wurtzite GaN (space group P63mc), Mo on Ga's site, charge +3, atom: Ga with 4 N at 1.91 to 2.08 Å, 3.3 Å from the defect by r2SCAN → QTAIM atomic charge of Ga in the ground state 1.62 e, change in Ga Bader charge relative to the perfect crystal 0.01 e
β-Ga2O3 (space group C2/m, #12), In–Ga complex (In_Ga–Ga_i), Ga site (6 × O, 1.94–2.07 Å), q = +1 by r2SCAN → net Bader charge of one gallium atom located 1.4 Å from the center of the defect, for the lower-valued of 2 kinds of site there 1.31 e, Ga QTAIM charge (single atom, 1.4 Å from the defect centre, higher-valued of 2 site types there) 1.37 e, mean Bader charge per atom for 2 O atoms lying 1.9 Å from the defect center -1.29 e, Bader charge on a single O atom at 2.4 Å from the defect centre -1.31 e, Bader charge on a single O atom at 2.5 Å from the defect centre -1.31 e, mean Bader charge per atom for 2 O atoms lying 2.9 Å from the defect center -1.29 e
As1 Ga1, vacancy–vacancy complex (V_As–V_Ga), net charge -2 e by r2SCAN → mean Bader charge per atom for 2 Ga atoms lying 2.7 Å from the defect center 0.46 e, mean Bader charge per atom for 3 As atoms lying 2.8 Å from the defect center -0.53 e, Bader charge on a single Ga atom at 3.4 Å from the defect centre 0.60 e, mean Bader charge per atom for 2 As atoms lying 3.9 Å from the defect center -0.65 e, mean Bader charge per atom for 6 Ga atoms lying 4.1 Å from the defect center 0.63 e, mean Bader charge per atom for 3 Ga atoms lying 4.9 Å from the defect center 0.64 e
Ga1 In1 O4 Zn1 (space group P2/m, #10), substitutional Si on the Ga site, +1 charge state, Ga and Zn arranged in ordered rows by r2SCAN → Bader charge on a single Ga atom at 3.5 Å from the defect centre 1.91 e, Bader charge on a single O atom at 4.0 Å from the defect centre -1.29 e